Co2Al2Ge in P-3m1 by r²SCAN -> average volume per atom 13.2 A^3/atom
VMn2 in I4/mmm by PBEsol -> average volume per atom 11.1 A^3/atom